Compound & Space group & System & Method & Remark & Result & lab value \\
\hline
HgS & P42/mnm & (110) surface, 12.7 Å film & HSEsol+SOC & - & calculated E$_g$^dir 1.218 eV & bulk HgS (cinnabar (alpha), P3121): band gap 2.1 eV (direct) \\
Ca$_2$Cu$_3$Zn & Fmmm & lanthanum dopant on a calcium site (next to 10 Cu and 2 Zn), substitution level 1/12 & r²SCAN+D3(BJ)-ATM & - & density of states within about 0.4 eV of the Fermi energy 0.477 states/eV per atom & - \\
(10$\bar{1}$0) ZrNiAl-type ScRuSi surface & - & film thickness 17.8 Å & r²SCAN & - & mean NN distance 2.540 Å; separation of the film's two opposite outermost atomic planes 16.55 Å; minimum distance between any two atoms 2.378 Å & - \\
MgZn$_4$S$_4$Te & R3m & antimony dopant on a sulfur site (site 3 of 4), substitution level 1/16 & r²SCAN & - & cell parameter a 3.966 Å; length of lattice vector c 49.10 Å; average of the 4 shortest interatomic distances from the doping site 2.534 Å; relative change in mean atomic volume 1.800 % & - \\
W$_2$Mo$_3$S$_2$Se$_8$ & - & atomically thin sheet & HSE & - & calculated largest gap near E$_F$ 2.008 eV; calculated highest occupied to lowest unoccupied eigenvalue gap 2.008 eV & - \\
Na$_2$AgTlF$_6$ & R3 & indium dopant on a thallium site, substitution level 1/4 & r²SCAN & - & cell parameter a 5.809 Å; length of lattice vector c 15.23 Å; average of the 6 shortest interatomic distances from the doping site 2.091 Å; relative change in mean atomic volume -0.709 % & - \\
(100) MnFeSn$_4$ surface & I422 & film thickness 9.7 Å & PET-OMat-S (machine-learned potential) & - & E$_{surf}$ 0.87 J/m² & - \\
Ag$_2$PdF$_4$ & - & (010) slab, approximately 9 Å thick, indexed in the ordered unit cell, with Br on the outermost F sites & HSE & - & calculated E$_g$^dir 2.737 eV & - \\
HfZr4Zn5 & P4/mmm & - & GGA-PBEsol & - & density of states within about 0.4 eV of the Fermi energy 0.497 states/eV per atom & - \\
(100) Ti$_5$Ge surface & Cmmm & film thickness 5.8 Å & r²SCAN & - & mean NN distance 2.705 Å; separation of the film's two opposite outermost atomic planes 3.891 Å; minimum distance between any two atoms 2.671 Å & - \\
FePt3 & P63/mmc & neutral Pt vacancy, 24-atom cell & vdW-DF2 & doubtful & net μ$_{spin}$ per cell 24.26 μ_B & - \\
(110) YSc$_4$ surface & I4/mmm & film thickness 7.0 Å & HISS & - & density of states within about 0.2 eV of the Fermi energy 1.148 states/eV per atom & - \\
HfZn$_3$Ga$_3$ & R$\bar{3}$m & lead dopant on a gallium site, substitution level 1/12 & HSE & - & density of states within about 0.4 eV of the Fermi energy 0.203 states/eV per atom & - \\
In$_5$S$_7$ & C2/m & neutral indium vacancy (site 3 of 3), supercell size: 36 atoms & GGA-PBEsol & - & density of states within about 0.4 eV of the Fermi energy 0.093 states/eV per atom & - \\
Zn$_4$Al & R$\bar{3}$m & - & r²SCAN & - & calculated band gap 0.00 eV & - \\
TiAl5 & Cmmm & neutral Ti vacancy, 36-atom cell, Al-rich & HSE & doubtful: it includes the strain energy of another functional's geometry & ΔE$_f$ 0.01 eV & - \\
MgHgTe$_2$ & P3m1 & silver dopant on a magnesium site, substitution level 1/9 & MACE-MPA-0+D3(BJ) (machine-learned potential) & - & ΔE$_{sub}$ 1.78 eV & - \\
(11$\bar{2}$0) ScInAl surface & P$\bar{6}$m2 & film thickness 11.6 Å & N12-SX & - & calculated band gap 0.00 eV & - \\
Fe4Co3Mn & Pmmm & - & r²SCAN & - & cell parameter a 2.833 Å; unit-cell parameter b 4.057 Å; length of lattice vector c 8.109 Å; mass per unit volume 8.110 g/cm3; mean NN distance 2.453 Å; mean interatomic distance between manganese and its 14 nearest neighbouring atoms 2.653 Å & - \\
TlHCl2 & P21/m & - & rVV10 & without LO-TO splitting & highest optical phonon frequency at Γ 2347 cm⁻¹ & - \\
Zr$_5$Sb$_3$Se & P6$_3$/mcm & neutral selenium self-interstitial, supercell size: 36 atoms & r²SCAN & - & density of states within about 0.4 eV of the Fermi energy 0.535 states/eV per atom & - \\
YScSe$_2$O$_6$F$_2$ & Pm & - & PBE0 & doubtful: it includes the strain energy of another functional's geometry & ΔE$_{mix}$ vs. P21/m YSeO$_3$F and P21/m ScSeO$_3$F 21.42 meV/atom & - \\
Sr$_3$Ga$_2$O$_6$ & I4/mmm & - & GGA-PBEsol & - & static relative permittivity 17.1 & - \\
CaHfV$_2$O$_8$ & I$\bar{4}$m2 & neutral vanadium vacancy (site 1 of 2), supercell size: 36 atoms & TASK & - & calculated largest gap near E$_F$ 1.254 eV; calculated highest occupied to lowest unoccupied eigenvalue gap 0.433 eV & - \\
(100) BaAu$_2$SnSb surface & I$\bar{4}$m2 & film thickness 4.7 Å & HSE & - & work function φ 3.54 eV & - \\
Ti$_5$GeSi$_2$ & Fmmm & neutral titanium vacancy (11-fold site), 32-atom host supercell, chemical potentials taken from the elemental phases & HSE & doubtful: it includes the strain energy of another functional's geometry & ΔE$_f$ 2.92 eV & - \\
V3S4 & C2/m & (110) surface, 15.3 Å film & GGA-PBEsol & not the ground state & work function φ 4.87 eV & - \\
RbLiZnO2 & I-4m2 & Na substituting for Li, 1 in 5 & HSE & doubtful: it includes the strain energy of another functional's geometry & ΔE$_{sub}$ 1.73 eV & - \\
V$_5$Cu & P2/m & - & GGA-PBEsol & doubtful: it relaxed to a cell whose proportions differ from the given one's by over 8% & density of states within about 0.4 eV of the Fermi energy 1.201 states/eV per atom; shear modulus (VRH average) 56.59 GPa; polycrystalline Young's modulus (Hill) 154.7 GPa; VRH Poisson's ratio 0.366; polycrystalline longitudinal elastic wave velocity v$_l$ 6.215 km/s; polycrystalline transverse sound velocity 2.853 km/s & - \\
Au2Sb & P63/mmc & - & DFT-LDA & - & density of states within about 0.2 eV of the Fermi energy 0.328 states/eV per atom & - \\
(100) K$_2$CdCl$_4$ surface & C2/m & film thickness 5.7 Å & r²SCAN+D3(BJ) & - & E$_{vac}$ − E$_{VBM}$ 6.23 eV & - \\
Ti5Sn4 & P63/mcm & neutral Sn vacancy (9-fold site), 36-atom cell, Ti-rich & r²SCAN+SOC & doubtful: it includes the strain energy of another functional's geometry & ΔE$_f$ 2.77 eV & - \\